DFT results

molybdenum (Im-3m)
functional: r²SCAN
λ: 0.420
electron MFP at room temperature: 13.24 nm
measured: electron–phonon coupling constant = 0.41 (bcc)

VTiGe2Si2 (F222), lattice parameters set to TiNbGe2Si2 values
functional: GGA-PBEsol
λ: 0.243
electron MFP at room temperature: 10.59 nm

AlYB (Cmcm)
functional: r²SCAN
λ: 0.491
electron MFP at room temperature: 5.761 nm

PtRu2Sc3 (Cmmm), lattice parameters set to Sc3Ru2Ni values
functional: GGA-PBEsol
λ: 0.136
electron MFP at room temperature: 25.86 nm

AgPd (Fd-3m)
functional: r²SCAN
λ: 0.111
electron MFP at room temperature: 30.80 nm

ZrGe (Fm-3m)
functional: r²SCAN
λ: 0.178
electron MFP at room temperature: 14.71 nm

AlWNb6 (Pm-3)
functional: r²SCAN
λ: 0.577
electron MFP at room temperature: 2.787 nm

VNbTaN3 (Amm2)
functional: GGA-PBEsol
remark: doubtful
λ: 0.107
electron MFP at room temperature: 18.20 nm

TaGeSi (C2/m)
functional: r²SCAN
λ: 0.287
electron MFP at room temperature: 13.58 nm

TiW2C2 (Immm)
functional: r²SCAN
λ: 0.485
electron MFP at room temperature: 5.636 nm

Sc2Ru3Ga (Cmmm), on the lattice of Sc2Ru3Sn
functional: GGA-PBEsol
λ: 0.489
electron MFP at room temperature: 4.684 nm

HfZr2N (Immm), lattice parameters set to Zr2TiN values
functional: GGA-PBEsol
λ: 0.423
electron MFP at room temperature: 4.735 nm

Ti2WPt (Fm-3m), on the lattice of Ti2WCu
functional: GGA-PBEsol
λ: 0.120
electron MFP at room temperature: 20.46 nm

Sn2Sc6O (Fm-3m)
functional: r²SCAN
remark: doubtful
λ: 1.015
electron MFP at room temperature: 1.341 nm

NbMo2TiC2 (Pm)
functional: r²SCAN
λ: 0.372
electron MFP at room temperature: 6.741 nm

SnPtSb (Pmn21)
functional: r²SCAN
λ: 0.361
electron MFP at room temperature: 11.13 nm

Ta3TiC4 (Pmmm)
functional: r²SCAN
λ: 0.693
electron MFP at room temperature: 4.845 nm

PtIrScZn (F-43m)
functional: r²SCAN
λ: 0.131
electron MFP at room temperature: 25.28 nm

Ni2Y2Si (Immm), lattice parameters set to Sc2Ni2Si values
functional: r²SCAN
λ: 0.311
electron MFP at room temperature: 6.622 nm

dicobalt carbide (Pnnm)
functional: r²SCAN
λ: 0.164
electron MFP at room temperature: 8.713 nm

Cu3Ge (Pm-3m)
functional: r²SCAN
λ: 0.332
electron MFP at room temperature: 12.94 nm

GaV6Ti (Amm2)
functional: r²SCAN
remark: doubtful
λ: 1.151
electron MFP at room temperature: 1.480 nm

titanium aluminide (P21/m)
functional: r²SCAN
λ: 0.342
electron MFP at room temperature: 4.709 nm

CuLa2Si3 (P-6m2), lattice parameters set to La2AgSi3 values
functional: GGA-PBEsol
remark: doubtful
λ: 0.481